First-principles data

Task: estimate the harmonic transition-state theory on optB88-vdW//rev-vdW-DF2 result for the reaction Cu(cod)* → Cu(cyclo[CH2CH2CHCHCH2CHCHCH])* + H* on Al/Cu-terminated η2-CuAl(001) (axes b < c < a) (cod: 1,5-cyclooctadiene) (remark: the same calculation in rev-vdW-DF2 missed its lab check on barriers; the barrier may be too low, as DFT didn't follow the whole path).
Answer: log10 of the forward rate constant in s⁻¹ (200 °C) 3.7, log10 of the forward rate constant in s⁻¹ (300 °C) 5.4, log10 of the forward rate constant in s⁻¹ (400 °C) 6.6 and log10 of the backward rate constant in s⁻¹ (300 °C, per site at unit coverages) 6.1

Q: What does harmonic transition-state theory on rev-vdW-DF2 give for Mo(c-CCHCHCHCH)(CO)2(NO)* → Mo(CO)2(NO)* + c-CCHCHCHCH* on Mo(110) (remark: this method missed its lab check on barriers; a ligand is bound by another atom than usual; an adsorbate's ring lies on the surface, and has nearly left its metal; the barrier may be far too high, as the path may not begin at the reactant's lowest pose)?
A: The log10 of the forward rate constant in s⁻¹ (200 °C) is -1.4, the log10 of the forward rate constant in s⁻¹ (300 °C) is 1.2 and the log10 of the forward rate constant in s⁻¹ (400 °C) is 2.9.

Q: What does harmonic transition-state theory on rev-vdW-DF2 give for the reaction CNH* → CN* + H* on Al-terminated D023-ZrAl3(110) (remark: this method missed its lab check on barriers)?
A: The log10 of the forward rate constant in s⁻¹ (200 °C) is 5.3, the log10 of the forward rate constant in s⁻¹ (300 °C) is 6.8, the log10 of the forward rate constant in s⁻¹ (400 °C) is 7.9 and the log10 of the backward rate constant in s⁻¹ (300 °C, per site at unit coverages) is 2.1.

Q: What does harmonic transition-state theory on rev-vdW-DF2 give for the H-transfer step from adsorbed CH2CH to the Rh(100) surface, CH2CH* → CH2C* + H* (remark: this method missed its lab check on barriers)?
A: The log10 of the forward rate constant in s⁻¹ (200 °C) is 9.5, the log10 of the forward rate constant in s⁻¹ (300 °C) is 10.2, the log10 of the forward rate constant in s⁻¹ (400 °C) is 10.7 and the log10 of the backward rate constant in s⁻¹ (300 °C, per site at unit coverages) is 6.0.

Q: What does harmonic transition-state theory on r2SCAN+rVV10//rev-vdW-DF2 give for the reaction Si2Cl6* → 2 SiCl3* on Ni/Si-terminated NiSi(111) precovered with 1.9 (EtCp) per nm² (slab cell with a surface area of 1.54 nm²) (remark: the same calculation in rev-vdW-DF2 missed its lab check on clean surfaces' barriers; a lower path, on which other bonds change too, may exist; no saddle, and the path may rise further; may be too fast, as any rise to the separated fragments isn't counted)?
A: The log10 of the forward rate constant in s⁻¹ (200 °C) is -2.8, the log10 of the forward rate constant in s⁻¹ (300 °C) is 0.2, the log10 of the forward rate constant in s⁻¹ (400 °C) is 2.3 and the log10 of the reaction probability per collision from the gas (300 °C, if the layer doesn't block it) is -11.7.

Task: estimate the harmonic transition-state theory on r2SCAN+rVV10//rev-vdW-DF2 result for the reaction Mo((CH3)3CN)2(N(CH3)2)2* → Mo((CH3)3CN)2(CH3NCH2)(N(CH3)2)* + H* on Si-terminated tetragonal MoSi2(112) precovered with 19.4 Mo per nm² (slab cell with a surface area of 1.65 nm²) (remark: the same calculation in rev-vdW-DF2 missed its lab check on clean surfaces' barriers; an adsorbed state may be short-lived; only an estimate, as no saddle converged; may be too fast, as any rise to the separated fragments isn't counted).
Answer: log10 of the forward rate constant in s⁻¹ (200 °C) 11.4, log10 of the forward rate constant in s⁻¹ (300 °C) 11.7 and log10 of the forward rate constant in s⁻¹ (400 °C) 12.0

Q: What does harmonic transition-state theory on rev-vdW-DF2 give for the reaction Ir(C2H4)2(acac)* → Ir(CH3C(O)CC(CH3)O)(C2H4)2* + H* on Ir(211) precovered with 7.7 O per nm² (1.82 nm² cell, acac: acetylacetonate) (remark: this method missed its lab check on clean surfaces' barriers; may be too fast, as any rise to the separated fragments isn't counted)?
A: The log10 of the forward rate constant in s⁻¹ (200 °C) is -3.5, the log10 of the forward rate constant in s⁻¹ (300 °C) is -0.8, the log10 of the forward rate constant in s⁻¹ (400 °C) is 1.1 and the log10 of the reaction probability per collision from the gas (300 °C, if the layer doesn't block it) is -1.5.

Task: estimate the harmonic transition-state theory on rev-vdW-DF2 result for the surface reaction Si(CH3)(CHCH2)* → SiCHCH2* + CH3* on θ-phase CuAl2(101) (Al/Cu termination) (remark: this method missed its lab check on barriers; the surface itself rearranges).
Answer: log10 of the forward rate constant in s⁻¹ (200 °C) 0.8, log10 of the forward rate constant in s⁻¹ (300 °C) 2.9 and log10 of the forward rate constant in s⁻¹ (400 °C) 4.4

Q: What does harmonic transition-state theory on rev-vdW-DF2 give for the reaction Ru(cymene)(chd)* → Ru(cyclo[CH2CHCHCHCHCH])(cymene)* + H* on Ru(10-15) precovered with 5.9 O per nm² (1.69 nm² cell, chd: 1,3-cyclohexadiene, cymene: p-cymene) (remark: this method missed its lab check on clean surfaces' barriers; the layer rearranges into a higher form than its reference, and a lower one may exist; an adsorbate's ring lies on the surface, and has nearly left its metal; an adsorbed state may be short-lived; it may split as it lands; the barrier may be far too high, as the path may not begin at the reactant's lowest pose; the search may have missed a lower arrangement of the layer; may be too fast, as any rise to the separated fragments isn't counted)?
A: The log10 of the forward rate constant in s⁻¹ (200 °C) is 7.5, the log10 of the forward rate constant in s⁻¹ (300 °C) is 8.6 and the log10 of the forward rate constant in s⁻¹ (400 °C) is 9.4.

Task: estimate the harmonic transition-state theory on r2SCAN+rVV10//rev-vdW-DF2 result for the reaction SiH3CH3* → CH3* + SiH3* on Co/Si-terminated CoSi(100) precovered with 6.8 CH3 per nm² (slab cell with a surface area of 1.17 nm²) (remark: the same calculation in rev-vdW-DF2 missed its lab check on clean surfaces' barriers; the layer rearranges into a higher form than its reference, and a lower one may exist; the slab's lower magnetic state isn't used).
Answer: log10 of the forward rate constant in s⁻¹ (200 °C) -3.6, log10 of the forward rate constant in s⁻¹ (300 °C) -0.7, log10 of the forward rate constant in s⁻¹ (400 °C) 1.3, log10 of the backward rate constant in s⁻¹ (300 °C, per site at unit coverages) 4.9 and log10 of the reaction probability per collision from the gas (300 °C, if the layer doesn't block it) -13.5

Q: What does harmonic transition-state theory on rev-vdW-DF2 give for N(CH3)2(ads) → CH3NCH2(ads) + H(ads) on Ti5Si3(0001) with mixed Si/Ti termination (remark: this method missed its lab check on barriers; the program warned about an electronic state; the saddle has no imaginary mode on a rigid slab; the saddle is mainly another motion than the bond's breaking)?
A: The log10 of the forward rate constant in s⁻¹ (200 °C) is 5.8, the log10 of the forward rate constant in s⁻¹ (300 °C) is 7.1, the log10 of the forward rate constant in s⁻¹ (400 °C) is 7.9 and the log10 of the backward rate constant in s⁻¹ (300 °C, per site at unit coverages) is -5.2.

Task: estimate the harmonic transition-state theory on rev-vdW-DF2 result for the elementary step SiH2I2* → SiHI2* + H* on the Si-precovered (7.6 per nm²) Si-terminated IrSi(011) surface, axes b < a < c (slab cell with a surface area of 1.57 nm²) (remark: this method missed its lab check on clean surfaces' barriers).
Answer: log10 of the forward rate constant in s⁻¹ (200 °C) 11.4, log10 of the forward rate constant in s⁻¹ (300 °C) 11.6, log10 of the forward rate constant in s⁻¹ (400 °C) 11.7, log10 of the backward rate constant in s⁻¹ (300 °C, per site at unit coverages) -7.5 and log10 of the reaction probability per collision from the gas (300 °C) -0.5